| compound | symmetry | case | functional | remark | spin density integrated over the atom's Voronoi cell [electrons] |
|---|---|---|---|---|---|
| Si-I | - | interstitial Nb, charge 0, spin 1/2, about C3v symmetry, nucleus: Si with 4 Si at 2.32 to 2.48 Å and 1 Nb at 2.46 Å, 2.46 Å from the atom with the most spin, mean of 3 alike | DD-PBE0 on HSE06 geometries | sensitive to the k-mesh | 0.024 |
| baddeleyite-type HfO₂ | - | interstitial Ti, charge +1, spin 1/2, about Ci symmetry, nucleus: Hf with 7 O at 2.03 to 2.25 Å, 4.95 Å from the atom with the most spin, mean of 2 alike | PBEsol on HSE06 geometries | - | 0.003 |
| 4H-SiC | P6₃mc | F–vacancy complex (F_C–V_Si), 4H polytype, charge 0, spin 1/2, on the hexagonal site of C and the quasi-cubic site of Si, about C1 symmetry, nucleus: Si with 4 C at 1.83 to 1.90 Å, 1.83 Å from the atom with the most spin, the 2nd highest in isotropic coupling's size of 3 such | DD-PBE0 on HSE06 geometries | - | 0.004 |